MoOI3(ads) on Mo(321); detailed balance with unit sticking on optB88-vdW//rev-vdW-DF2 (remark: the same calculation in rev-vdW-DF2 missed its lab check on binding energies; a pose with a barely broken bond is lower; some starts fell apart, so it may be short-lived); log10 of the desorption rate constant in s⁻¹ (200 °C): -58.0; log10 of the desorption rate constant in s⁻¹ (300 °C): -44.6; log10 of the desorption rate constant in s⁻¹ (400 °C): -35.1
Al(2,4-pentanedionato)(CH3)2 adsorbed on the (10-11) face of Ru, acac: acetylacetonate; detailed balance with unit sticking on rev-vdW-DF2 (remark: this method missed its lab check on binding energies); log10 of the desorption rate constant in s⁻¹ (200 °C): -11.7; log10 of the desorption rate constant in s⁻¹ (300 °C): -5.9; log10 of the desorption rate constant in s⁻¹ (400 °C): -1.9
H2O on Si-terminated CoSi2(111); detailed balance with unit sticking on optB88-vdW//rev-vdW-DF2 (remark: the same calculation in rev-vdW-DF2 missed its lab check on binding energies); log10 of the desorption rate constant in s⁻¹ (200 °C): 12.3; log10 of the desorption rate constant in s⁻¹ (300 °C): 12.7; log10 of the desorption rate constant in s⁻¹ (400 °C): 12.9
CH3NCCH2 adsorbed on Ru/Si-terminated CsCl-type RuSi(110); detailed balance with unit sticking on optB88-vdW//rev-vdW-DF2 (remark: the same calculation in rev-vdW-DF2 missed its lab check on binding energies); log10 of the desorption rate constant in s⁻¹ (200 °C): 0.9; log10 of the desorption rate constant in s⁻¹ (300 °C): 4.1; log10 of the desorption rate constant in s⁻¹ (400 °C): 6.3
Al(CH3CH(CH2)CH3)3 adsorbed on Al-terminated γ-TiAl(110); detailed balance with unit sticking on rev-vdW-DF2 (remark: this method missed its lab check on binding energies; some starts fell apart, so it may be short-lived); log10 of the desorption rate constant in s⁻¹ (200 °C): 8.4; log10 of the desorption rate constant in s⁻¹ (300 °C): 10.3; log10 of the desorption rate constant in s⁻¹ (400 °C): 11.6
cyclo[CH2CH2CH2CHCH] adsorbed on Ni/Si-terminated NiSi(010) (axes b < a < c); detailed balance with unit sticking on rev-vdW-DF2 (remark: this method missed its lab check on binding energies); log10 of the desorption rate constant in s⁻¹ (200 °C): -2.0; log10 of the desorption rate constant in s⁻¹ (300 °C): 1.5; log10 of the desorption rate constant in s⁻¹ (400 °C): 4.0
atomic I on W(110); detailed balance with unit sticking on rev-vdW-DF2 (remark: this method missed its lab check on binding energies); log10 of the desorption rate constant in s⁻¹ (200 °C): -24.1; log10 of the desorption rate constant in s⁻¹ (300 °C): -17.5; log10 of the desorption rate constant in s⁻¹ (400 °C): -12.8
SiF2I2 on Ni-terminated δ-Ni2Si(100), indexed with b < a < c; detailed balance with unit sticking on r²SCAN+rVV10//rev-vdW-DF2 (remark: the same calculation in rev-vdW-DF2 missed its lab check on binding energies); log10 of the desorption rate constant in s⁻¹ (200 °C): 0.5; log10 of the desorption rate constant in s⁻¹ (300 °C): 3.4; log10 of the desorption rate constant in s⁻¹ (400 °C): 5.3
N2H4 adsorbed on the N-terminated (10-11) surface of ε-TaN; detailed balance with unit sticking on optB88-vdW//rev-vdW-DF2 (remark: the same calculation in rev-vdW-DF2 missed its lab check on binding energies); log10 of the desorption rate constant in s⁻¹ (200 °C): -3.6; log10 of the desorption rate constant in s⁻¹ (300 °C): 0.0; log10 of the desorption rate constant in s⁻¹ (400 °C): 2.5
AlH(CH3)I adsorbed on Al-terminated theta-CuAl2(001); detailed balance with unit sticking on r²SCAN+rVV10//rev-vdW-DF2 (remark: the same calculation in rev-vdW-DF2 missed its lab check on binding energies); log10 of the desorption rate constant in s⁻¹ (200 °C): -3.7; log10 of the desorption rate constant in s⁻¹ (300 °C): -0.1; log10 of the desorption rate constant in s⁻¹ (400 °C): 2.4
SiBrCl3* on TiSi2(131) (C54 phase, Si/Ti termination, cell with a < b < c); detailed balance with unit sticking on rev-vdW-DF2 (remark: this method missed its lab check on binding energies); log10 of the desorption rate constant in s⁻¹ (200 °C): 7.0; log10 of the desorption rate constant in s⁻¹ (300 °C): 8.5; log10 of the desorption rate constant in s⁻¹ (400 °C): 9.6
SiCl2 adsorbed on Mo/Si-terminated tetragonal MoSi2(110); detailed balance with unit sticking on rev-vdW-DF2 (remark: this method missed its lab check on binding energies); log10 of the desorption rate constant in s⁻¹ (200 °C): -7.7; log10 of the desorption rate constant in s⁻¹ (300 °C): -3.5; log10 of the desorption rate constant in s⁻¹ (400 °C): -0.6
HCHO(ads) on Ir(211); detailed balance with unit sticking on RPBE//rev-vdW-DF2 (remark: the same calculation in rev-vdW-DF2 missed its lab check on binding energies); log10 of the desorption rate constant in s⁻¹ (200 °C): 5.0; log10 of the desorption rate constant in s⁻¹ (300 °C): 7.1; log10 of the desorption rate constant in s⁻¹ (400 °C): 8.5
cyclic adsorbate cyclo[C(CH2)CHCHCHCH] on a Rh(211) slab; detailed balance with unit sticking on RPBE//rev-vdW-DF2 (remark: the same calculation in rev-vdW-DF2 missed its lab check on binding energies); log10 of the desorption rate constant in s⁻¹ (200 °C): -3.1; log10 of the desorption rate constant in s⁻¹ (300 °C): 0.6; log10 of the desorption rate constant in s⁻¹ (400 °C): 3.2
CH3CCC(CH3)O/RhAl(110) with mixed Al/Rh termination; detailed balance with unit sticking on RPBE//rev-vdW-DF2 (remark: the same calculation in rev-vdW-DF2 missed its lab check on binding energies); log10 of the desorption rate constant in s⁻¹ (200 °C): 4.8; log10 of the desorption rate constant in s⁻¹ (300 °C): 7.4; log10 of the desorption rate constant in s⁻¹ (400 °C): 9.1
SiH2Cl2 on Si-terminated Mo3Si(110); detailed balance with unit sticking on optB88-vdW//rev-vdW-DF2 (remark: the same calculation in rev-vdW-DF2 missed its lab check on binding energies; some starts fell apart, so it may be short-lived); log10 of the desorption rate constant in s⁻¹ (200 °C): 2.1; log10 of the desorption rate constant in s⁻¹ (300 °C): 4.7; log10 of the desorption rate constant in s⁻¹ (400 °C): 6.5